compound & symmetry & system & theory & remark & result \\
\hline
4H-SiC & #186 & point defect $\mathrm{P_{i}}$, 4H structure, net charge +1 & HSE06 (partly with r²SCAN force constants) + T-matrix & not checked against measurements; the defect's scattering is probably a little low; a charged defect's resonance can depend on the cell's size; from a small supercell, whose images affect the defect strongly & lowest resonant phonon-scattering frequency (sharp or broad, from the scattering phase shifts) 5.2 THz \\
ZnO(0001) (wurtzite, hydroxylated, 5.6 bridging OH/nm²) & - & I atom (bonded to Si) of intact adsorbed SiH2I2, adsorption density 0.92 nm⁻² & HSE06 ΔSCF on r²SCAN+rVV10 geometries & its lab check passed, but had no case like this; the slab has an unscreened polarization field; the slab's own field lowers the top's lines by roughly 0.2 eV against the substrate's; at best metastable, as a reacted form is lower; a bond of the surface opens & core-level I 3d5/2 binding energy (from the vacuum level of the adsorbate-free surface, calibrated to one measured line) 623.30 eV \\
B1 MgO & - & point defect $\mathrm{Os_{Mg}}$, charge +3, spin 3/2, about Oh symmetry, nucleus: Os with 6 O at 1.96 to 1.97 Å, part of the defect and with the most spin & r²SCAN on HSE06 geometries & - & net spin on the atom (in its Voronoi cell) 1.972 electrons \\
cleavage of the Si-N bond in Si(NH$_2$)$_2$(OH)-NHSiH$_3$ (Si3N4 cluster model) by aqueous HF in the presence of acetic acid & - & reactants plus 3 explicit H2O, preformed etchant complex conc. 1 M, associative mechanism, alt. to lowest path found & ωB97M-V/SMD//B3LYP-D4 & this method missed its lab check; ωB97M-V's Si-N barriers are far below those from measured etch rates & Gibbs energy barrier at 25 °C (largest rise from the reactants or any minimum reached first) 54.0 kJ/mol \\
baddeleyite-type HfO$_2$ & - & $\mathrm{Mg_{Hf}}$-$\mathrm{Cu_{i}}$, charge -3, atom: Mg with 7 O at 2.08 to 2.55 Å and 1 Cu at 2.53 Å, part of the defect & HSE06 ΔSCF on r²SCAN geometries & such values missed their lab check, which had only other elements; the frozen core may make Mg's shifts 10 to 20% too large & core-level Mg 2p binding-energy shift (relative to Mg on Hf's site at charge -2) -0.01 eV \\
gaseous Zr(NMe2)(OH)3 & - & name: (dimethylamido)trihydroxozirconium & G0W0@ωB97X-D3(BJ)//ωB97X-D3(BJ) & not checked against measurements & binding energy of occupied level 1 (counted from the highest, with levels of like energy grouped) 8.3 eV; binding energy of occupied level 2 (counted from the highest, with levels of like energy grouped) 10.8 eV; binding energy of occupied level 3 (counted from the highest, with levels of like energy grouped) 11.0 eV; binding energy of occupied level 4 (counted from the highest, with levels of like energy grouped) 11.3 eV; binding energy of occupied level 5 (counted from the highest, with levels of like energy grouped) 11.6 eV; binding energy of occupied level 6 (counted from the highest, with levels of like energy grouped) 11.9 eV \\
F on N's site near the interface of Al2O3 on GaN(0001) & - & 6.2 Å into the GaN from interface 1, the Ga face, (0001), of GaN against Al2O3 & TASK & one site in one model; a metastable level in HSE06; the same calculation in HSE06 missed its lab check & transition level above valence band of GaN (+2/+1) 2.66 eV; transition level above valence band of GaN (+1/0) 1.99 eV \\
a-InGaO (In:Ga = 1:2) & - & O atom (bonded to 3 Ga at 1.85 to 1.92 Å), pristine, quenched model 4 & LAK on r²SCAN geometries & such values missed their lab check; a learned potential made the glass & quadrupole coupling C_Q of ¹⁷O 6.27 MHz \\
bare (010)-oriented β-Ga$_2$O$_3$ surface & - & surface O atom (bonded to 2 Ga, and to Zr of the adsorbate; 0.1 Å below the adsorbate-free surface's top heavy atom; one of 2 alike) beside reacted ZrCl4 (split into Cl3Zr (on Ga and O) and Cl (on Ga)), adsorption density 0.73 nm⁻² & r²SCAN on r²SCAN+rVV10 geometries & the surface is metastable, as it has a lower form; other products may be lower & Bader charge of O (ground state) -1.30 e; Bader charge of O (with the core hole, counting its charge) -0.80 e \\
perovskite cell of 8 CaTiO$_3$ units with 6 of its calcium atoms replaced by lead & - & stress-free Pmm2 phase, one quasi-random configuration, a ≤ b ≤ c in the pseudocubic frame & DFT-PBEsol & not checked against measurements; functionals give different forms of the perovskite cell & lattice constant a 3.804 Å; lattice constant b 3.812 Å; lattice constant c 4.370 Å; volume per formula unit 63.37 Å³; mean bond angle at the anions that join octahedra 159.4 degrees \\
diamond cubic Si & #227 & pair made of gold at a substitutional site and a vanadium interstitial, spin magnetic moments of 2 and 1 μB in charge states +2 and +1, respectively & DD-r²SCAN & may be a broken-symmetry spin state; such values missed their lab check & relaxation energy (charge +2, from the geometry of charge +1) 0.08 eV; Huang Rhys factor (charge +2, from the geometry of charge +1) 3.7; effective phonon energy (charge +2, along the +2/+1 configuration coordinate) 22 meV; relaxation energy (charge +1, from the geometry of charge +2) 0.08 eV; Huang Rhys factor (charge +1, from the geometry of charge +2) 3.7; effective phonon energy (charge +1, along the +2/+1 configuration coordinate) 22 meV \\
monoclinic P21/c Hf$_{0.5}$Zr$_{0.5}$O$_2$ with 6.25% cation-site Er doping and 1.56% of O sites vacant for charge compensation & - & in-plane cell vectors of the polar phase's (001) plane scaled by -2% biaxial strain, own orientation of lowest energy, one special quasi-random Hf$_{15}$Zr$_{15}$Er$_2$O$_{63}$ cell & r²SCAN+rVV10 & not checked against measurements & energy relative to the polar Pca21 film -14.5 meV per formula unit \\
Zn$_4$SeS$_3$ & #215 & point defect $\mathrm{Nb_{Zn}}$, ordered phase of the alloy & r²SCAN with HSE06 band edges & less sure for a partly filled d or f shell; the host's gap may be too narrow & transition level above valence band (+2/+1) 0.76 eV; transition level below conduction band (+2/+1) 2.28 eV; transition level above valence band (+1/0) 2.53 eV; transition level below conduction band (+1/0) 0.50 eV \\
CHCHCCHCHCO(ads) → CHCHCCHCH(ads) + CO(ads) on Rh(100) & - & - & RPBE//rev-vdW-DF2 & not checked against measurements & reaction energy (each species adsorbed separately) -0.83 eV \\
P21/c ZrO$_2$ co-doped with 6.25% Sc on the cation sublattice and 3.12% Cl on the anion sublattice & - & cell and ions relaxed to zero stress, single Zr$_{30}$Sc$_2$O$_{62}$Cl$_2$ SQS cell & DFT-HSE06 & not checked against measurements & mean optical permittivity 4.57 \\
Lu-doped wurtzite GaN with Lu on 33.3% of cation sites & - & biaxially strained (+2%) (0001) film, single Ga$_{32}$Lu$_{16}$N$_{48}$ SQS, coherent polarization reversal through the layered hexagonal phase & HSE06 on r²SCAN+rVV10 geometries & not checked against measurements & switching barrier 270.6 meV per formula unit \\
[Mn(C$_6$H$_5$N$_3$)(H$_2$O)$_5$]²⁺(aq) ⇌ [Mn(C$_6$H$_4$N$_3$)(H$_2$O)$_5$]⁺(aq) + H⁺(aq) & - & ligand, in any protonation state: benzotriazole & LC-ωPBE-D3(BJ)/SMD//B3LYP-D4 with no outer waters and a literature proton hydration energy & the same calculation in ωB97M-V/SMD missed its lab check; the method's mean absolute error on like measurements is 4.1 log units; a structure keeps a stray imaginary mode & pKa at 25 °C 8.1 \\
initially clean TiN(100) after adsorption of 1.4 S atoms per nm² & - & removal of one surface atom as TiS(g), 0.71 nm² surface cell & r²SCAN+rVV10 & not checked against measurements; a rebuilt layer, which a real surface needn't reach; an upper bound & removal energy (at the easiest site found, with any ligands taken from the surface) 7.50 eV \\
gaseous YPhCl2⁺ & - & doublet, rearranged, cation of: dichloro(phenyl)yttrium & ωB97X-D3(BJ) & - & Hirshfeld charge on the Y atom 0.81 e; Hirshfeld charge on each Cl atom -0.23 e; Hirshfeld spin population on the Y atom 0.02; Hirshfeld spin population on each Cl atom 0.00 \\
Hf$_{0.5}$Zr$_{0.5}$O$_2$ (orthorhombic) between two W(001) contacts & - & Hf atom (bonded to 1 H at 2.04 Å and 6 O at 2.06 to 2.26 Å; bonded to the added H; 2.9 Å into the orthorhombic Hf0.5Zr0.5O2 from the electrode's outer plane that the polarization points towards) at interstitial H (1.4 Å outside the electrode's outer plane that the polarization points towards) in a stack & PBEsol ΔSCF on r²SCAN geometries & atoms' shifts narrowly missed their lab check; one small model of the interface; without the defect, a final state screened by an electron from the metal, up to 1 eV under the poorly screened one; a final state screened by an electron from the metal, up to 1 eV under the poorly screened one; the frozen core made Hf's shifts 21% too large in test molecules & core-level Hf 4f binding-energy shift (relative to the same atom without the defect) 0.08 eV; initial-state part of the Hf 4f shift (relative to the same atom without the defect) 0.08 eV; final-state (screening) part of the Hf 4f shift (relative to the same atom without the defect) 0.00 eV \\
amorphous HfO2 on monolayer WSe2 & - & O atom (bonded to 3 Hf at 1.98 to 2.18 Å; 5.1 Å from the defect's centre; 3.3 Å into the amorphous HfO2 from the interface) at a Se vacancy with added 2 F (charge -1; spin moment 1 μB; 1.3 Å into the monolayer WSe2 from the interface) in a stack & PBEsol ΔSCF on HSE06+D3(BJ) geometries & atoms' shifts narrowly missed their lab check; one small model of the interface; the mean of any spin-split line & core-level O 1s binding-energy shift (relative to the same atom without the defect) -0.64 eV \\
thermal AB-cycle ALD of Mo$_5$Si$_3$ (A = MoF$_6$, B = SiH$_3$Cl) on Si-terminated Mo$_5$Si$_3$(110) & - & doses: 10 Pa for 2 s then 100 Pa for 10 s, with 5 s purges & a mean-field microkinetic model on rev-vdW-DF2 (worse than guessing on published processes) & this model missed its lab check; some by-products' volatility is assumed; saturation is unsure, as dense layers rebuild the surface; self-limited growth, off the film's composition; the amount may depend on the film's assumed reach & net Mo growth per cycle (400 °C) 10 atoms/nm²; net Si growth per cycle (400 °C) 20 atoms/nm² \\
beta-Si$_3$N$_4$ & - & $\mathrm{C_{N}}$-$\mathrm{V_{N}}$, 3-fold Si-coordinated N site (mean distance 1.73 Å) and 3-fold Si-coordinated N site (mean distance 1.74 Å), total magnetic moment 0 μB for q = +2 and 1 μB for q = +1, metastable configuration for q = +1 & DD-r²SCAN & one charge is never the lowest (negative U) & mass-weighted displacement ΔQ between the charge states (+2/+1) 3.83 amu^½ Å; largest displacement of an atom between the charge states (+2/+1) 0.52 Å \\
Ge-Ge bond cleavage in GeH$_2$(GeH$_3$)-GeH$_3$ (a cluster model of germanium) by OH⁻ in aqueous solution & - & no further explicit solvent waters, etchant at 1 M, associative pathway & PBE0-D3(BJ)/SMD//B3LYP-D4 & this method missed its lab check; with so few waters the separated reactants lie too high, so the etchant seems too reactive & Gibbs energy of the product complex relative to the separated reactants (25 °C) 37.8 kJ/mol \\
aqueous equilibrium [Ba(C2H5O7P2)(H2O)6]⁻ ⇌ [Ba(C2H4O7P2)(H2O)4]²⁻ + 2 H2O + H⁺ & - & ligand, in any protonation state: 1-hydroxyethane-1,1-diphosphonate & ωB97M-V/SMD//B3LYP-D4 with no outer waters and a literature proton hydration energy & this method missed its lab check; the method's mean absolute error on like measurements is 4.1 log units & pKa at 25 °C 11.2; standard Gibbs energy of reaction at 25 °C 63.9 kJ/mol \\
PF$_2$(ads) → PF(ads) + F(ads) on CoSi$_2$(110) with mixed Co/Si termination & - & - & rev-vdW-DF2 & not checked against measurements & reaction energy (each species adsorbed separately) -0.56 eV \\
the reaction Si3H8* → SiH3SiHSiH3* + H* on Si-terminated tetragonal MoSi2(112) precovered with 5.6 I per nm² & - & 1.24 nm² cell & RPBE//rev-vdW-DF2 & the barrier may be far too high, as the path may not begin at the reactant's lowest pose; the surface itself rearranges; the layer rearranges into a higher form than its reference, and a lower one may exist; the search may have missed a lower arrangement of the layer & energy of the transition state relative to the gas-phase reactant 2.67 eV; energy of the transition state less that on the clean surface, both relative to the gas 1.97 eV \\
dissociation of adsorbed CC(O)CO into adsorbed CC(C)O and O on Ir(100) & - & - & rev-vdW-DF2 & this method missed its lab check & activation barrier from the adsorbed reactant 1.20 eV \\
slab of Ge(111) whose top-layer atoms are each capped with one F & - & etch step H(g) → H (on the site's neighbour Ge), with the surface's Ge-Ge parted (the first reaction of H• near the Ge-Ge back bond of (*Ge)3GeF), 1.25 nm² surface cell & r²SCAN+rVV10 & this method missed its lab check on barriers; another bond may react more easily; no saddle was found; semilocal DFT tends to lower or remove radicals' barriers & activation barrier (from the start of the path) 0.00 eV \\
gas-phase proton-transfer reaction Sn(CH$_3$O)$_3$Cl + CH$_3$OH → Sn(CH$_3$O)$_4$ + HCl & - & - & PBE0-D3(BJ)//ωB97X-D3(BJ) & - & reaction enthalpy at 298 K 70.1 kJ/mol \\
adsorbed Cu(C$_2$H$_5$) on the Al/Cu-terminated (001) facet of the η2 phase of CuAl (lattice parameters a > c > b) & - & - & r²SCAN+rVV10//rev-vdW-DF2 & the same calculation in rev-vdW-DF2 missed its lab check & formation energy (against Cu(s), CH4(g) and H2(g)) 1.32 eV \\
the aqueous equilibrium [Ir(H2O)6]³⁺ + C2H2N3⁻ ⇌ [Ir(C2H3N3)(OH)(H2O)4]²⁺ + H2O & - & ligand, in any protonation state: 1,2,4-triazole & PBE0-D3(BJ)/SMD//B3LYP-D4 with 12 explicit outer waters & the same calculation in ωB97M-V/SMD missed its lab check; the method's mean absolute error on like measurements is 3.3 log units & log10 of the binding constant at 25 °C 19.7 \\